| Formula | Symmetry | System | Theory | Remark | ω_max(Γ) [cm-1] |
|---|---|---|---|---|---|
| AgInS2 | R3m, no. 160 | - | r2SCAN | without LO-TO splitting | 334 |
| GaBr2I | C2/m, no. 12 | - | HSE06+D3 | without LO-TO splitting | 313 |
| MgPb2I6 | C2/m | - | rVV10 | without LO-TO splitting | 188 |
| B2Ga2Al3P7 | R3m, no. 160 | keeping the B2Ga2Al3As7 lattice | PET-OMat-S (machine-learned potential) | without LO-TO splitting | 633 |
| MgAg2SnS4 | P-42m, no. 111 | - | PBEsol | without LO-TO splitting | 339 |
| Li5Ag | P-62m, no. 189 | - | r2SCAN | without LO-TO splitting | 375 |
| ZrRuPdGa | F-43m, no. 216 | - | PET-OMat-S (machine-learned potential) | without LO-TO splitting | 191 |
| Ba2Ag5YSe5S | Cm, no. 8 | - | SevenNet-0 (machine-learned potential) | without LO-TO splitting | 209 |